First-principles data

Sn2SeTe [Pmmn] | SevenNet-l3i5 (machine-learned potential) | atomic volume 31 Å³ per atom
Ga4InAs2N2Sb [Cm] | r²SCAN | atomic volume 19 Å³ per atom